Simulation summary

Within PET-OMat-S (machine-learned potential), NiRu3Co4Si3Ge [Pm] is found to have a bulk modulus B0 of 210 GPa. MgCdSeTe [I212121, no. 24] was studied in DFT (PBEsol), where its bulk modulus B0 equals 43 GPa. Ti2Nb2In [C2/m, no. 12] was studied in PET-OMAD-S (machine-learned potential), where its bulk modulus B0 equals 115 GPa. Hf4Ag3PdCu4 [I4mm, no. 107] was studied in MACE-MPA-0 (machine-learned potential), where its bulk modulus B0 equals 128 GPa. Within PET-OMAD-S (machine-learned potential), La3Y2GaSe4 [Cm, no. 8] is found to have a bulk modulus B0 of 63 GPa. Within MACE-MPA-0 (machine-learned potential), SrLaSi4 [I-4m2, no. 119] is found to have a bulk modulus B0 of 67 GPa. Within PET-OMat-S (machine-learned potential), BaSrNiPtPb6 [Amm2, no. 38] is found to have a bulk modulus B0 of 47 GPa. Within PET-OMat-S (machine-learned potential), Ta3W3Mo2 [Immm, no. 71] is found to have a bulk modulus B0 of 243 GPa. Within PET-OMat-S (machine-learned potential), Ga4Al2PAs5 [R3, no. 146] is found to have a bulk modulus B0 of 63 GPa. Within r2SCAN meta-GGA, Ba2In3GaO8 [R-3m, no. 166] is found to have a bulk modulus B0 of 124 GPa. SrCaBi2O6 [R3] was studied in PBEsol+D3, where its bulk modulus B0 equals 104 GPa. TiNbTa8Mo2 [P-1, no. 2] was studied in PET-OMat-S (machine-learned potential), where its bulk modulus B0 equals 185 GPa. chalcopyrite ZnSnAs2 [I-42d] was studied in DFT (PBEsol), where its bulk modulus B0 equals 61 GPa. Within DFT (PBEsol), Ca3Ag2 [P4/mbm] is found to have a bulk modulus B0 of 36 GPa. ZrTi2Ru3 [P4/mmm, no. 123] was studied in PET-MAD-S 1.6 (machine-learned potential), where its bulk modulus B0 equals 145 GPa. Within SevenNet-0+D3(BJ) (machine-learned potential), Tl2O2ClBr [Pmm2, no. 25] is found to have a bulk modulus B0 of 25 GPa. Zr3S5Te [P31m, no. 157] was studied in rVV10, where its bulk modulus B0 equals 33 GPa. GaAl2P2As [I-4m2, no. 119] was studied in DFT-LDA, where its bulk modulus B0 equals 86 GPa. Within HSE06+D3(BJ), Al2S3 [Cmc21, no. 36] is found to have a bulk modulus B0 of 52 GPa. Within DFT (PBEsol), Ti3MoC4 [I4/mmm, no. 139] is found to have a bulk modulus B0 of 297 GPa. Nb4Pd5Pt [Amm2, no. 38] was studied in SevenNet-0 (machine-learned potential), where its bulk modulus B0 equals 185 GPa. Sc4CS3 [I4/mmm, no. 139] was studied in r2SCAN meta-GGA, where its bulk modulus B0 equals 111 GPa. Within DFT (PBEsol), SrMnSi [P4/nmm, no. 129] is found to have a bulk modulus B0 of 34 GPa. Rb3O4F [I4/mmm, no. 139] was studied in DFT (PBEsol), where its bulk modulus B0 equals 24 GPa.